DFT results

potassium silver actinium fluoride (K2AgAcF8) (space group #2) was studied in r²SCAN, where its distance to the next valence band equals 0.10 eV.

Within r2SCAN+rVV10, barium strontium telluride (Ba2SrTe3) (space group #164) is found to have a distance to the next valence band of 0.00 eV.

NaNb13O33 (space group C2/m) was studied in r²SCAN, where its distance to the next valence band equals 0.29 eV.

CsRbAs2P (space group Fmmm) was studied in r2SCAN+rVV10, where its distance to the next valence band equals 0.55 eV.

Within r2SCAN+rVV10, Rb2PbSnBr6 (space group P21/c) is found to have a distance to the next valence band of 0.56 eV.

Within r2SCAN+rVV10, C24H34N4NiS4 (space group P-1) is found to have a distance to the next valence band of 0.10 eV.

Within r²SCAN, potassium beryllium selenide (K2Be3Se4) (space group #13) is found to have a distance to the next valence band of 0.01 eV.

SrPbSe2 (space group P4/mmm) was studied in r2SCAN+rVV10, where its distance to the next valence band equals 1.10 eV.